HSE06 gives Au incorporated on the Hf sublattice (Au_Hf) in ordered Hf0.5Zr0.5O2 (space group Pc) (polar orthorhombic phase, Hf and Zr in alternate (001) planes, charge -2, spin 1/2, about C1 symmetry, nucleus: Au with 4 O at 2.09 to 2.24 Å, part of the defect and with the most spin) a local spin population from Voronoi analysis of 0.563 electrons, a s-orbital spin population in the atom's PAW sphere of -0.015 electrons, a l = 1 component of the spin population in the atom's PAW sphere of -0.005 electrons and a d contribution to the site's PAW-sphere spin magnetisation of 0.583 electrons.
ωB97M-V/SMD//B3LYP-D4 predicts that Ge-H scission by NH2O⁻ (aq., GeH2(SiH3)-H cluster for SiGe) (extra explicit waters: 3, etchant: 1 M, mechanism: associative) (remark: this method missed its lab check; ωB97M-V's barriers for Ge and SiGe are far above those from measured etch rates) has a contribution of the gas-phase electronic energy to Δ‡G at T = 25 °C of 50.2 kJ mol⁻¹, a continuum solvation correction ΔΔG_solv to the free-energy barrier at 25 °C of 26.7 kJ mol⁻¹, a ΔZPE term of the free-energy barrier ΔG‡ at 25 °C of -3.8 kJ mol⁻¹, a thermal enthalpy term ΔH‡_therm of the Gibbs energy of activation at 25 °C of 0.3 kJ mol⁻¹ and a -TΔS term in the Gibbs free energy barrier at 25 °C of 49.3 kJ mol⁻¹.